{"formula": "GeS", "sg": "R-3m", "xc": "r²SCAN+rVV10", "density [g/cm³]": 4.09, "energy above competing phases [meV/atom]": 28, "cohesive energy [eV/atom]": 3.83, "observed": "GeS (Pnma): cohesive energy 715 kJ/mol (heats of formation); GeS (amorphous): density 3.31 g/cm³ (freshly precipitated powder)"}
{"formula": "Ag2BeSiO4", "sg": "I-4", "xc": "DFT (r2SCAN)", "density [g/cm³]": 5.92, "energy above competing phases [meV/atom]": 10, "cohesive energy [eV/atom]": 5.11}
{"formula": "caesium auride", "sg": "#225", "xc": "DFT (r2SCAN)", "density [g/cm³]": 5.69, "energy above competing phases [meV/atom]": 64, "cohesive energy [eV/atom]": 2.35, "observed": "CsAu (CsCl type, Pm-3m): density 7.065 g/cm³"}
{"formula": "Ni2Al3Si", "sg": "R3m", "xc": "DFT (r2SCAN)", "density [g/cm³]": 4.38, "energy above competing phases [meV/atom]": 49, "cohesive energy [eV/atom]": 4.61, "states at Fermi level [per eV per atom]": 0.38}
{"formula": "LuAuO2", "sg": "R-3m", "xc": "DFT (r2SCAN)", "density [g/cm³]": 10.74, "energy above competing phases [meV/atom]": 58, "cohesive energy [eV/atom]": 5.78}
{"formula": "Zr₃Nb₅Cu₄", "sg": "#123", "xc": "DFT (r2SCAN)", "density [g/cm³]": 8.04, "energy above competing phases [meV/atom]": 40, "cohesive energy [eV/atom]": 5.45, "states at Fermi level [per eV per atom]": 0.85}
{"formula": "Hf₃Ta₇C₆", "sg": "#166", "xc": "DFT (r2SCAN)", "density [g/cm³]": 14.28, "energy above competing phases [meV/atom]": 39, "cohesive energy [eV/atom]": 8.31, "states at Fermi level [per eV per atom]": 0.25}
{"formula": "ScSiTe₃", "sg": "#148", "xc": "r²SCAN+rVV10", "density [g/cm³]": 4.96, "energy above competing phases [meV/atom]": -35, "cohesive energy [eV/atom]": 4.11}
{"formula": "KCdWTe₂Cl₃", "sg": "#146", "xc": "r²SCAN+rVV10", "density [g/cm³]": 5.27, "cohesive energy [eV/atom]": 3.54}
{"formula": "CoAuO2", "sg": "R-3m", "xc": "r²SCAN+U", "density [g/cm³]": 10.88, "energy above competing phases [meV/atom]": -37}
{"formula": "SrRh₂Sb₂", "sg": "#129", "xc": "DFT (r2SCAN)", "density [g/cm³]": 8.06, "energy above competing phases [meV/atom]": -25, "cohesive energy [eV/atom]": 4.34, "states at Fermi level [per eV per atom]": 0.50}
{"formula": "Ca₂ZnAs₂", "sg": "#36", "xc": "DFT (r2SCAN)", "density [g/cm³]": 4.14, "energy above competing phases [meV/atom]": -69, "cohesive energy [eV/atom]": 3.44}
{"formula": "Th₃Ni₄Ge₄", "sg": "#71", "xc": "DFT (r2SCAN)", "density [g/cm³]": 9.94, "energy above competing phases [meV/atom]": -9, "cohesive energy [eV/atom]": 5.50, "states at Fermi level [per eV per atom]": 0.63}
{"formula": "LiCdZnInTe4", "sg": "I-4", "xc": "DFT (r2SCAN)", "density [g/cm³]": 5.18, "energy above competing phases [meV/atom]": 3, "cohesive energy [eV/atom]": 2.62}
{"formula": "hafnium diphosphate", "sg": "#14", "xc": "DFT (r2SCAN)", "density [g/cm³]": 4.10, "cohesive energy [eV/atom]": 6.17, "observed": "HfP2O7 (Pa-3): density 4.278 g/cm³ (X-ray)"}
{"formula": "CaLa₃Rh₄O₁₄", "sg": "#51", "xc": "DFT (r2SCAN)", "density [g/cm³]": 6.49, "energy above competing phases [meV/atom]": 22, "cohesive energy [eV/atom]": 5.54, "states at Fermi level [per eV per atom]": 0.19}